Computed values

H-saturated 4H-SiC(000-1) (one H on each topmost C) after 1.0 HF/nm² of adsorption, 0.98 nm² surface cell; HSE06//r2SCAN+rVV10 (remark: a rebuilt layer, which a real surface needn't reach; on the hexagonally stacked one of this polytype's two terraces; r2SCAN+rVV10 missed its lab check on level shifts); vacuum-level shift ΔE_vac from the unmodified surface, with the slab-interior potential as reference: 0.54 eV
Si₄O₅N₂/Si(001) stack, Si atom (bonded to 1 F at 1.58 Å, 2 O at 1.64 to 1.66 Å and 1 N at 1.76 Å; bonded to the added F; 2.4 Å into the amorphous Si4O5N2 from the interface) at an O vacancy with added F (charge -1; 2.1 Å into the amorphous Si4O5N2 from the interface) in a stack; r2SCAN ΔSCF on HSE06 geometries (remark: atoms' shifts narrowly missed their lab check; one small model of the interface; the frozen core made Si's shifts 12% too large in test molecules; includes this model's interface dipole); silicon 2p core-electron binding energy relative to its average inside the Si with the defect absent: 3.93 eV